Within r2SCAN+rVV10, a surface Cu atom (bonded to 7 Cu, and to Si of the adsorbate; 0.1 Å above the adsorbate-free surface's top heavy atom; one of 2 alike) beside the adsorbed product of the step SiMe3(NMe2) → SiMe3* + NMe2* on bare Cu(110) (coverage 0.93 per nm²) (remark: the product may have lower forms) is found to have a shortest Cu–Cu bond length of 2.42 Å, a largest bonded Cu–Cu distance of 2.59 Å and a Cu–Si bond length to the adsorbate of 2.51 Å. a shorted capacitor of polar (Pca21) ZrO2 (001) between Zr-ended ZrN(111) electrodes (8 cation planes thick, rock-salt ZrN strained to fit the film, abrupt single-domain model, polarization counted from cubic fluorite) was studied in r2SCAN+rVV10 (remark: the same calculation in HSE06 missed its lab check; the electrode is strained by up to 6.2%; a band edge is near the Fermi level in r2SCAN+rVV10, so carriers may spill into the film; electrons in the film probably pin an interface's barrier), where its electron SBH at the interface on the tail side of the polarization vector equals 0.77 eV and its electron barrier height for polarization directed toward the interface equals 0.16 eV. the surface step MoCl₄* + SiI₃* → MoCl₃* + SiClI₃* at Si-terminated MoSi₂(10-11) in its hexagonal phase was studied in rev-vdW-DF2 (remark: the surface itself rearranges; a lower path, on which other bonds change too, may exist), where its Mo-Cl bond length in the transition state (breaking bond) equals 3.35 Å, its Cl···Si distance in the TS geometry (bond making) equals 2.64 Å, its magnitude of the TS imaginary frequency with the slab atoms held fixed equals 56 cm⁻¹, its total net Bader charge of the adsorbed species in the TS geometry equals -1.38 e and its ΔZPE‡ (forward) equals 0.00 eV. Within LAK with a full core hole on r2SCAN geometries, an O atom (neighbours Ga at 1.83 Å (which has 4 O), Zn at 1.91 Å (4 O), Zn at 1.97 Å (4 O); 2.53 Å from the defect) at an O vacancy (charge 0; the missing O was bonded to 2 In and 2 Zn; nearest metals In at 1.6 Å, In at 1.9 Å, Zn at 2.4 Å, Zn at 3.1 Å and Ga at 3.6 Å) in low-density amorphous InGaZnO₄ (5.53 g/cm³) (remark: such values missed their lab check; a learned potential made the glass) is found to have a ΔE_onset (O K-edge XAS, relative to the same atom without the defect) of -0.44 eV and a shift in the center of gravity of the O K-edge absorption relative to the same atom without the defect of -0.25 eV. Within PBEsol on r2SCAN geometries, the model's only W atom bonded to 13 W in the electrode in a stack of amorphous Al2O3 between W(110) electrodes (remark: atoms' shifts narrowly missed their lab check; one small model of the interface; the stack has a lower, rebuilt form) is found to have a W 4f binding-energy shift without final-state screening, taking the mean line inside the electrode as zero of 0.01 eV. Within rev-vdW-DF2, Ir(cod)Cp adsorbed on Ir(211) (cod: 1,5-cyclooctadiene) (remark: this method missed its lab check on binding energies; an adsorbate's ring lies on the surface, and has nearly left its metal) is found to have a harmonic-oscillator adsorption free energy at 10 Pa, 200 °C of -2.50 eV, a harmonic-oscillator adsorption free energy at 10 Pa, 300 °C of -2.19 eV and a harmonic-oscillator adsorption free energy at 10 Pa, 400 °C of -1.88 eV. Ir_i in a-C:H with 36 at.% H (charge 0, mean over cells' lowest sites) was studied in r²SCAN (remark: the glass is a bond-switching model; charge or spin leaves the guest in some cells), where its atoms-in-molecules (AIM) charge on Ir equals 0.38 e and its total magnetic moment equals 1 μB. Within r2SCAN+rVV10, N(ads) on bare Ru(10-10), atomic adsorption (coverage 1.09 per nm²) is found to have a deformation energy of the surface of 0.17 eV, an interaction energy of adsorbate and substrate frozen in their adsorbed geometries of -5.81 eV, a ΔEc,nl on adsorption (nonlocal dispersion term) of -0.13 eV, a ΔE_ZPE on adsorption of 0.09 eV and a highest harmonic vibrational frequency of the adsorbate of 572 cm⁻¹. the dissociation of adsorbed SiHBr₃ into adsorbed SiHBr₂ and Br on W(110) was studied in r2SCAN+rVV10//rev-vdW-DF2 (remark: not checked against measurements), where its reaction energy relative to isolated adsorbed species, without coadsorbate interactions equals -3.29 eV. Within r2SCAN ΔSCF on r2SCAN+rVV10 geometries, a Mg atom (in C5H5Mg; bonded to 5 C, and to 2 O of the surface) of the adsorbed product of the step O-H* + MgCp2 → O-Mg(C5H5)* + CpH on Ge(100)-2×1 surface saturated with H–Ge–Ge–OH dimers, all oriented the same way within a row (coverage 0.78 per nm²) (remark: its lab check passed, but had no case like this; its calibration, in a metal, may not carry over; the product may have lower forms) is found to have a Mg 2p3/2 binding energy (referenced to the vacuum level of the adsorbate-free surface, calibrated to one measured line) of 55.09 eV. Within HISS, interstitial hydrogen in amorphous indium hafnium oxide (In:Hf = 5:1) (mean over samples, Fermi level at the conduction band minimum, against ½H2) (remark: a learned potential made the glass; the activation energy is too high, to judge by measurements on In-Ga-Zn oxides) is found to have a sum of the lowest formation energy and the long-range migration barrier, charge +1 of 0.64 eV. The scandium–carbon complex (Sc_Hf–C_O) in HfZrO₄ (space group Pc) (polar orthorhombic phase, Hf and Zr in alternate (001) planes, charge +2, spin 1/2, on the O site with 1 Hf and 2 Zr at a mean 2.11 Å, about C1 symmetry, nucleus: O with 1 C at 1.41 Å, 2 Zr at 2.19 to 2.35 Å and 1 Hf at 2.25 Å, 1.41 Å from the atom with the most spin) was studied in r2SCAN on HSE06 geometries (remark: in a test radical the isotropic part was over 25% off the all-electron value), where its a_iso(¹⁷O) equals -15.0 MHz and its electron–nuclear dipolar coupling constant T for ¹⁷O (A∥ = A_iso + 2T) equals -10.5 MHz. Within PBEsol on HSE06 geometries, Sn on Si's site next to interstitial Cr in diamond cubic Si (space group Fd-3m) (charge +1, spin 5/2, about C2v symmetry, nucleus: Si with 4 Si at 2.34 to 2.36 Å, 4.54 Å from the atom with the most spin, mean of 4 alike) (remark: the isotropic part lacks core polarization) is found to have an A_iso(²⁹Si) of -3.66 MHz and a ²⁹Si dipolar hyperfine coupling T (A∥ = a_iso + 2T) of -0.20 MHz. Within r²SCAN, a free-standing 3.1 nm thick (0001) film of Al3Ir (space group P63/mmc) (24 atomic layers, both faces Al-terminated and cut 1.32 Å above the next Al/Ir layer) (remark: this method missed its lab check on elements' work functions; magnetic here, unlike the bulk, perhaps spuriously) is found to have an electron work function of 3.86 eV. tetragonal (P42/nmc) HfO2 with S on 6.25% of the anion sites (stress-free, Hf32O60S4 cell) was studied in LDA (remark: not checked against measurements; the tetragonal cell is distorted, and is tetragonal only on average), where its direction-averaged optical permittivity equals 5.52. a freestanding ZrO₂ membrane with (100) faces and 6 cation layers, derived from the polar oIII polymorph (Pca2_1) (polar axis c, 1×2 cell, bare, doped with 1 Ce for Zr per 51 Å² cell, dopants in the outermost cation layer) was studied in r2SCAN on r2SCAN+rVV10 geometries (remark: the same calculation in r2SCAN+rVV10 missed its lab check; the doped film is only metastable with the dopants in the middle), where its segregation energy of Ce from the film's middle, negative if favorable equals -0.714 eV per Ce.